Simulation summary

formula  space group  system  theory  remark  result
PdNiSi2  Pmn21  -0.5% biaxial strain in the (100) plane  GGA-PBE  -  density of states within about 0.2 eV of the Fermi energy 0.260 states/eV per atom; energy difference ΔE with respect to the unstrained lattice 0.376 meV per atom; ⟨σ∥⟩ (tension positive) -0.836 GPa
VNiSi  F-43m  -  LAK  -  density of states within about 0.2 eV of the Fermi energy 1.042 states/eV per atom; average vF 1.626 10⁵ m/s; spin polarisation near the Fermi level 98.92 %; max. atomic spin moment ms 0.953 μ_B
Ba2CuTlO5  P4/mmm  +3% biaxial strain in the (001) plane, other dimensions held  PBE+D3  doubtful  density of states within about 0.2 eV of the Fermi energy 0.667 states/eV per atom
Pb2GeSn  P3m1  at 1 GPa  r²SCAN  -  density of states within about 0.2 eV of the Fermi energy 0.323 states/eV per atom
Cs4Ge3S3  Fmm2  -  DFT-LDA  -  density of states within about 0.2 eV of the Fermi energy 0.276 states/eV per atom
ordered In0.8Ga0.2Sb  R3m  +1% strain along the [11-20] axis, no transverse cell relaxation  GGA-PBE  doubtful: the k-mesh, or the interpolation on it, may be too coarse  density of states within about 0.2 eV of the Fermi energy 0.032 states/eV per atom
AgGaSeTe  P4mm  on the lattice of InGaSeTe  optB88-vdW  doubtful  density of states within about 0.2 eV of the Fermi energy 0.540 states/eV per atom
PdTe2  P-3m1  (0001) biaxial strain, ε = -2%  DFT-LDA  -  density of states within about 0.2 eV of the Fermi energy 0.513 states/eV per atom